According to LDA+SOC, CaLaZn in I4mm, #107 has an average DOS within approximately ±0.2 eV of the Fermi level of 0.891 states/eV per atom and an average vF of 2.678 10⁵ m/s.
At the r2SCAN-L level, NiAs-type AlAs shows an average DOS within approximately ±0.2 eV of the Fermi level of 0.177 states/eV per atom and an average vF of 6.695 10⁵ m/s.
According to r2SCAN+rVV10, MgNiSc in I4mm, #107 has an average DOS within approximately ±0.2 eV of the Fermi level of 0.575 states/eV per atom, an average vF of 4.758 10⁵ m/s, a direction-averaged Drude plasma frequency of 4.723 eV, a bare in-plane plasma frequency ωp,ab of 4.556 eV, a Drude plasma frequency for light polarized along c of 5.039 eV and a directionally averaged resistivity–mean free path product of 12.53 10⁻¹⁶ Ω m².
According to HISS+SOC, TaPt2SSe5 in P3m1 (at 3 GPa) has an average DOS within approximately ±0.2 eV of the Fermi level of 0.205 states/eV per atom.
At the DFT (LDA) level, AlV in P21/m, #11 shows an average DOS within approximately ±0.2 eV of the Fermi level of 0.709 states/eV per atom and an average vF of 2.679 10⁵ m/s.
According to DFT (LDA), CuMgZn2 in P63/mmc, #194 has an average DOS within approximately ±0.2 eV of the Fermi level of 0.232 states/eV per atom.
According to HISS, CaIrN in P42/mmc, #131 (remark: doubtful: it relaxed to a cell whose proportions differ from the given one's by over 8%) has an average DOS within approximately ±0.2 eV of the Fermi level of 0.206 states/eV per atom, a modulus of rigidity (Hill average) of 67.93 GPa, a Hill Young's modulus EH of 174.3 GPa, an elastic modulus C11 of 503.4 GPa, an elastic modulus C12 of 53.48 GPa and an elastic modulus C13 of 48.95 GPa.
At the r2SCAN+SOC level, Hf2TiAlC4 in Pmmm shows an average DOS within approximately ±0.2 eV of the Fermi level of 0.318 states/eV per atom.
At the OFR2 level, AlNY3 in Pm-3m, #221 (on the lattice of Sc3AlN) shows an average DOS within approximately ±0.2 eV of the Fermi level of 0.295 states/eV per atom.
At the DFT-PBEsol level, AuMgZn2 in I4/mmm, #139 shows an average DOS within approximately ±0.2 eV of the Fermi level of 0.206 states/eV per atom, an average vF of 10.54 10⁵ m/s, a modulus of rigidity (Hill average) of 35.35 GPa, a Hill Young's modulus EH of 94.50 GPa, an elastic modulus C11 of 138.9 GPa and an elastic modulus C12 of 77.29 GPa.
At the HSEsol level, HfPt2Ag in I4/mmm shows an average DOS within approximately ±0.2 eV of the Fermi level of 0.266 states/eV per atom and an average vF of 7.612 10⁵ m/s.
According to HSE12, WMo2C3 in Cm has an average DOS within approximately ±0.2 eV of the Fermi level of 0.125 states/eV per atom.